Within DFT-r2SCAN, the Nb-Mo compound Nb$_3$Mo$_5$ in Im$\bar{3}$m (remark: without LO-TO splitting) is found to have a highest phonon wavenumber at q = 0 (without LO–TO splitting) of 264 cm^-1.
ordered Mg$_{0.6}$Zn$_{0.4}$Se in I$\bar{4}$m2 (+3% uniaxial strain along [110]) was studied in r2SCAN+D3(BJ), where its lowest zone-center optical phonon frequency (negative if imaginary) equals 50.04 cm^-1, its mean high-frequency relative permittivity equals 5.006 and its zero-frequency electronic refractive index (directional average) equals 2.237.
B$_3$N$_2$P in Imm2 was studied in GFN1-xTB (tight binding), where its K$_0$ equals 272 GPa.
the Ba-Sr-Ag-Bi compound BaSrAgBi in F$\bar{4}$3m (+3% biaxial strain in the (111) plane) was studied in AM05, where its calculated band gap E$_g$ equals 0.00 eV.
Within DFT-PBEsol, zirconium sulfide (Zr$_2$S) in P6$_3$/mmc (+1.5% uniaxial strain along [0001]) is found to have a lowest zone-center optical phonon frequency (negative if imaginary) of 75.79 cm^-1.
Within rVV10, O1-NiO$_2$ in P$\bar{3}$m1 (+1.2% shear strain between [1-100] and [0001]) (remark: doubtful: it relaxed to a cell whose proportions differ from the given one's by over 8%) is found to have an energy difference ΔE with respect to the unstrained lattice of 0.052 meV atom⁻¹ and a shear stress σ$_s$ of 0.136 GPa.
Within DFT (LDA), SrBeSbH in P3m1 (-1.5% uniaxial strain along [0001]) is found to have a cell volume per atom of 17.6 Å³/atom.
titanium chromium selenide (TiCrSe$_2$) in P$\bar{3}$1m was studied in DFT-HSE06 (remark: doubtful), where its maximum site-projected spin moment equals 3.762 Bohr magnetons.
Within HSE06+D3(BJ), MgAl2Te4 in R-3m is found to have a calculated band gap E$_g$ of 1.37 eV.
strontium indium copper sulfide (SrInCuS$_3$) in Cmcm was studied in DFT-r2SCAN (remark: without LO-TO splitting), where its highest phonon wavenumber at q = 0 (without LO–TO splitting) equals 286 cm^-1.
Ta$_3$Zr$_3$CN$_2$ in P3m1 was studied in DFT-PBEsol, where its formation energy equals -0.97 eV/atom.
Within DFT-HSE06, potassium copper chloride (K$_2$CuCl) in Cmcm is found to have a calculated band gap E$_g$ of 0.00 eV.
Within DFT-r2SCAN, zirconium titanium molybdenum nitride (Zr$_2$TiMo$_3$N$_6$) in P312 is found to have a cell volume per atom of 10.7 Å³/atom.
Within DFT-PBEsol, Ba2Fe2Rh2BiAs3 in C2 is found to have a lowest zone-center optical phonon frequency (negative if imaginary) of 58.95 cm^-1.
Ta2CrRu in Fm-3m was studied in DFT-PBEsol, where its calculated band gap E$_g$ equals 0.00 eV.
Ga2AlPAs2 in I-4m2 (+1.6% biaxial strain in the (001) plane) was studied in DFT-r2SCAN, where its lattice parameter a equals 4.023 angstrom, its c lattice constant equals 16.54 angstrom, its mass per unit volume equals 4.308 g cm⁻³, its mean nearest-neighbour (NN) spacing equals 2.428 angstrom, its shortest bond length from As to its first coordination sphere equals 2.454 angstrom and its longest As bond length in the first coordination shell equals 2.460 angstrom.